Simulation summary

MoRu6Al5 in Cmmm / r²SCAN / N(EF): 0.54 per eV per atom
BaMgZn2Al in I4mm, no. 107 / r²SCAN / N(EF): 0.60 per eV per atom
LaZn11Al in C2/m, no. 12 / r²SCAN / N(EF): 0.22 per eV per atom
Ca2CuAl3 in P6_3/mmc, no. 194 / r²SCAN / N(EF): 0.31 per eV per atom